According to DFT-PBEsol, hexagonal SrRbSb [P63/mmc] has a reciprocal of the direction-averaged inverse hole effective mass of 0.137 mₑ, a G_VRH of 17.92 GPa, a VRH Young's modulus of 43.63 GPa, a C11 of 52.07 GPa and a C12 of 19.22 GPa.